DFT results

* GdInPt2 (P6_3/mmc): DFT-r2SCAN volume 20.5 A^3/atom
* CaGe4Sc3 (Pmm2): DFT-r2SCAN volume 20.3 A^3/atom